Task: estimate the PBE result for hexagonal CaSiP (P6̄m2, hexagonal).
Answer: density 2.66 g/cm³, energy above competing phases 376 meV/atom, cohesive energy 3.74 eV/atom and states at Fermi level 0.57 per eV per atom

Q: What does r2SCAN+rVV10 give for Mg2P2Se6 (R-3)?
A: The density is 4.06 g/cm³, the energy above competing phases is -94 meV/atom and the cohesive energy is 3.42 eV/atom.

Q: What does r2SCAN give for triclinic SrGa₂AsH₂ (P1, triclinic)?
A: The density is 4.46 g/cm³, the energy above competing phases is 41 meV/atom and the cohesive energy is 3.00 eV/atom.

Task: estimate the r2SCAN+rVV10 result for monoclinic NaTl₃Th₂Te₆ (C2/m, monoclinic).
Answer: density 7.16 g/cm³, energy above competing phases 3 meV/atom and cohesive energy 4.02 eV/atom